orthorhombic La2PtCu3 [Pmm2]
functional: PET-OMat-S (machine-learned potential)
volume: 21 Å³ per atom

tetragonal MoRh2Al [P4/mmm]
functional: DFT (LDA)
volume: 13 Å³ per atom

Ba2Rh2Si3Ge3 [C2]
functional: DFT-HSE06
volume: 20 Å³ per atom

InAlN2 [P3m1], -1% biaxial strain in the (11-20) plane
functional: DFT-r2SCAN
volume: 13 Å³ per atom

orthorhombic RhPtAl2 [Cmmm]
functional: vdW-DF-cx
volume: 14 Å³ per atom

CaHOF [Pmn21]
functional: rMS-RPBEl
volume: 13 Å³ per atom

orthorhombic VCu [Pmma]
functional: vdW-DF
volume: 13 Å³ per atom

tetragonal RbK2ReO4 [I-4], under an applied pressure of 10 GPa
functional: SevenNet-0 (machine-learned potential)
volume: 17 Å³ per atom